Computed values

IrCu3 (R-3m); G₀W₀@r2SCAN; G0W0 electron lifetime at 2 eV: 7.9 fs; electron λ_inel (2 eV, G₀W₀): 7.5 nm; electron λ_inel (5 eV, G₀W₀): 2.3 nm; inelastic lifetime τ of 2 eV holes in the G0W0 approximation: 8.2 fs; hole IMFP at 2 eV (G0W0): 1.6 nm
Cu3GeSe4 (I-42m); G₀W₀@r2SCAN; G0W0 electron lifetime at 2 eV: 5.9 fs; electron λ_inel (2 eV, G₀W₀): 1.5 nm; electron λ_inel (5 eV, G₀W₀): 1.4 nm; inelastic lifetime τ of 2 eV holes in the G0W0 approximation: 1.4 fs; hole IMFP at 2 eV (G0W0): 0.1 nm
Ti5Al2Sn (I4/mmm); G₀W₀@r2SCAN; G0W0 electron lifetime at 2 eV: 3.7 fs; electron λ_inel (2 eV, G₀W₀): 0.69 nm; electron λ_inel (5 eV, G₀W₀): 0.4 nm; inelastic lifetime τ of 2 eV holes in the G0W0 approximation: 3.6 fs; hole IMFP at 2 eV (G0W0): 1.0 nm
Cu3GeH (Pm-3m); G₀W₀@r2SCAN; G0W0 electron lifetime at 2 eV: 13.8 fs; electron λ_inel (2 eV, G₀W₀): 13.0 nm; electron λ_inel (5 eV, G₀W₀): 3.5 nm; inelastic lifetime τ of 2 eV holes in the G0W0 approximation: 14.7 fs; hole IMFP at 2 eV (G0W0): 6.2 nm
NbW3 (Fm-3m); G₀W₀@r2SCAN; G0W0 electron lifetime at 2 eV: 24.7 fs; electron λ_inel (2 eV, G₀W₀): 20.4 nm; electron λ_inel (5 eV, G₀W₀): 1.8 nm; inelastic lifetime τ of 2 eV holes in the G0W0 approximation: 11.4 fs; hole IMFP at 2 eV (G0W0): 5.2 nm
ordered NiGe0.75Si0.25 (P21/m); G₀W₀@r2SCAN; G0W0 electron lifetime at 2 eV: 8.8 fs; electron λ_inel (2 eV, G₀W₀): 6.3 nm; electron λ_inel (5 eV, G₀W₀): 1.64 nm; inelastic lifetime τ of 2 eV holes in the G0W0 approximation: 10.0 fs; hole IMFP at 2 eV (G0W0): 1.0 nm
ordered Hf0.5Ti0.5N (R-3m); G₀W₀@r2SCAN; G0W0 electron lifetime at 2 eV: 3.4 fs; electron λ_inel (2 eV, G₀W₀): 1.2 nm; electron λ_inel (5 eV, G₀W₀): 0.6 nm; inelastic lifetime τ of 2 eV holes in the G0W0 approximation: 4.2 fs; hole IMFP at 2 eV (G0W0): 3.6 nm
InSn2Te3 (P-3m1); G₀W₀@r2SCAN; G0W0 electron lifetime at 2 eV: 13.4 fs; electron λ_inel (2 eV, G₀W₀): 12.9 nm; electron λ_inel (5 eV, G₀W₀): 2.51 nm; inelastic lifetime τ of 2 eV holes in the G0W0 approximation: 9.8 fs; hole IMFP at 2 eV (G0W0): 7.2 nm
ScZrSn (P63/mmc), start: r²SCAN; G₀W₀@r2SCAN; G0W0 electron lifetime at 2 eV: 4.6 fs; electron λ_inel (2 eV, G₀W₀): 1.2 nm; inelastic lifetime τ of 2 eV holes in the G0W0 approximation: 4.2 fs; hole IMFP at 2 eV (G0W0): 1.2 nm; electron λ_inel (5 eV, G₀W₀): 0.3 nm
CaAu4Ge2 (Cmmm), start: r²SCAN; G₀W₀@r2SCAN; G0W0 electron lifetime at 2 eV: 13.9 fs; electron λ_inel (2 eV, G₀W₀): 9.1 nm; inelastic lifetime τ of 2 eV holes in the G0W0 approximation: 9.6 fs; hole IMFP at 2 eV (G0W0): 5.5 nm; electron λ_inel (5 eV, G₀W₀): 1.7 nm
TiNb3C4 (Cmmm); G₀W₀@r2SCAN; G0W0 electron lifetime at 2 eV: 8.4 fs; electron λ_inel (2 eV, G₀W₀): 3.7 nm; electron λ_inel (5 eV, G₀W₀): 1.2 nm; inelastic lifetime τ of 2 eV holes in the G0W0 approximation: 12.6 fs; hole IMFP at 2 eV (G0W0): 9.4 nm
Zr3Te2 (I4/mmm); G₀W₀@r2SCAN; G0W0 electron lifetime at 2 eV: 5.1 fs; electron λ_inel (2 eV, G₀W₀): 1.9 nm; electron λ_inel (5 eV, G₀W₀): 0.6 nm; inelastic lifetime τ of 2 eV holes in the G0W0 approximation: 3.7 fs; hole IMFP at 2 eV (G0W0): 1.0 nm
Pd4Au3Ga (I4/mmm); G₀W₀@r2SCAN; G0W0 electron lifetime at 2 eV: 11.8 fs; electron λ_inel (2 eV, G₀W₀): 12.9 nm; electron λ_inel (5 eV, G₀W₀): 2.53 nm; inelastic lifetime τ of 2 eV holes in the G0W0 approximation: 6.5 fs; hole IMFP at 2 eV (G0W0): 1.3 nm
Sc3C (C2/m), start: r²SCAN; G₀W₀@r2SCAN; G0W0 electron lifetime at 2 eV: 2.4 fs; electron λ_inel (2 eV, G₀W₀): 0.5 nm; inelastic lifetime τ of 2 eV holes in the G0W0 approximation: 3.5 fs; hole IMFP at 2 eV (G0W0): 0.6 nm; electron λ_inel (5 eV, G₀W₀): 0.1 nm
Ti3Pb (P63/mmc); G₀W₀@r2SCAN; G0W0 electron lifetime at 2 eV: 4.1 fs; electron λ_inel (2 eV, G₀W₀): 0.5 nm; electron λ_inel (5 eV, G₀W₀): 0.2 nm; inelastic lifetime τ of 2 eV holes in the G0W0 approximation: 3.8 fs; hole IMFP at 2 eV (G0W0): 0.6 nm
Rh4SnSb (Pmn21), start: r²SCAN; G₀W₀@r2SCAN; G0W0 electron lifetime at 2 eV: 6.4 fs; electron λ_inel (2 eV, G₀W₀): 2.99 nm; inelastic lifetime τ of 2 eV holes in the G0W0 approximation: 2.8 fs; hole IMFP at 2 eV (G0W0): 0.4 nm; electron λ_inel (5 eV, G₀W₀): 1.3 nm